{"compound": "ordered TiSe0.5S1.5", "system": "two-dimensional crystal", "method": "GFN1-xTB (tight binding)", "remark": "doubtful: the cell and its end members may not have kept one structure", "E_mix (reference: TiS2 and TiSe2 sheets of the same type) [meV/atom]": -11.53}